Simulation summary

We ran DFT (r2SCAN) on the (100) surface plane of monoclinic RhAgTe4 [P2/m] (20.5 Å thick film) and found that its calculated band gap is 0.00 eV. We ran rev-vdW-DF2 on Li2H6S3O [Cm] and found that its mean electron effective mass is 0.56 electron masses. When a sheet of NbMo2Se4Te2 [Cm] (2 layers) is calculated with r²SCAN+D3(BJ), the density of states within about 0.2 eV of the Fermi level is 0.566 states/eV per atom. We ran r²SCAN+D3(BJ)-ATM on tetragonal TaW2Mo [P4mm] and found that its density of states within about 0.4 eV of the Fermi level is 0.413 states/eV per atom. When a sheet of Pb2CdI6 [P-31m] (2 layers) is calculated with rev-vdW-DF2, the cleavage energy is 0.18 J/m². We ran MS1 on neutral Cr on the Al site (next to 12 Al) in cubic CrAl7 [Fm-3m] (32-atom simulation cell, Al-rich chemical potentials) (remark: doubtful: it includes the strain energy of another functional's geometry) and found that its formation energy is -0.21 eV. When the (001) surface of IrNi2 [I4/mmm] (20.6 Å film) is calculated with r²SCAN+rVV10, the density of states within about 0.2 eV of the Fermi level is 1.606 states/eV per atom. We ran rSCAN on In2BiSbO8 [Immm] (remark: doubtful: it includes the strain energy of another functional's geometry) and found that its energy of mixing from InBiO4 and InSbO4 in the Cmmm structure is 2.53 meV/atom. We ran r²SCAN+SOC on trigonal Pt2In3 [P-3m1] and found that its density of states within about 0.4 eV of the Fermi level is 0.230 states/eV per atom. When the (11-20) surface plane of trigonal GaBAs2 [P3m1] (11.0 Å thick film) is calculated with DFT (r2SCAN), the calculated band gap is 0.58 eV. When the (100) surface plane of famatinite-type InGa3N4 (4.6 Å thick film) is calculated with HISS, the electron affinity is 4.04 eV. When monoclinic Hf2Zr4Pt3AuNi2Al6 [Cm] is calculated with HSEsol, the volume is 16.8 Å³ per atom. We ran DFT (r2SCAN) on the (001) surface plane of monoclinic MnSe2O5 [C2/c] (12.7 Å thick film) and found that its electron affinity is 3.04 eV. We ran r²SCAN+D3(BJ) on monoclinic AgAuAs2O4 [Pm] and found that its hole mass (harmonic mean over directions) is 0.381 m_e. We ran TM on Au substituting for Nb (11-fold site) in Nb5Si3 [Fmmm] (1 in 20) and found that its density of states within about 0.4 eV of the Fermi level is 0.423 states/eV per atom. When the (010) surface plane of orthorhombic Ta2NbP [Cmcm] (4.8 Å thick film) is calculated with DFT (PBEsol), the density of states within about 0.2 eV of the Fermi level is 1.157 states/eV per atom. We ran r²SCAN+rVV10 on neutral Fe on the Mg site (site 2 of 2) in tetragonal Mg2FeRh4Ge [P4/mmm] (32 atoms/cell) and found that its density of states within about 0.4 eV of the Fermi level is 0.253 states/eV per atom, its spin polarisation near the Fermi level is -16.50 %, its net spin moment of the cell is 23.25 μB and its largest spin moment on one atom is 3.542 μB. When hexagonal KYO2 [P63/mmc] is calculated with N12-SX, the calculated band gap is 5.84 eV. When the (001) surface plane of tetragonal SrIr4Ga2Ge4 [I-42m] (4.5 Å thick film) is calculated with hybrid DFT (HSE06), the calculated band gap is 0.00 eV. When VHf2NbC4 [C2/m] is calculated with HSEsol, the calculated band gap is 0.00 eV. When rhombohedral Pt3Cu2Al2 [R3m] is calculated with PET-MAD-S 1.6 (machine-learned potential), the bulk modulus is 159 GPa. We ran DFT (PBEsol) on the neutral Al vacancy in orthorhombic GaAlS3 [Pnma] (40 atoms/cell) (remark: doubtful: the moment doesn't fit the electron count, so bands are partly filled on this k-mesh) and found that its net spin moment of the cell is 0.894 μB and its largest spin moment on one atom is 0.143 μB. When the (100) surface plane of tetragonal BaIrPtGa2 [P4/nmm] (8.7 Å thick film) is calculated with optB88-vdW, the work function is 3.21 eV. When the (100) surface plane of orthorhombic In3P2As [Pmn21] (10.5 Å thick film) is calculated with r²SCAN+D4+SOC, the ionization potential is 5.29 eV.